Calculated properties

[DFT (PBEsol)] In5PBi2Sb2 (space group C2/m): average Bi-site bond length (6 nearest neighbors) = 3.256 Å
[r2SCAN meta-GGA] L12 trinickel aluminide, (110) in-plane biaxial strain of +1.2%: crystal density = 7.562 g/cm³, average nearest-neighbor distance ⟨dNN⟩ = 2.476 Å, shortest Ni nearest-neighbour distance = 2.476 Å, largest Ni–ligand distance in the first coordination shell = 2.523 Å, strain along the (110) plane normal = -0.695 % [lab value: unstrained Ni3Al (Pm-3m): density 7.5 g/cm³]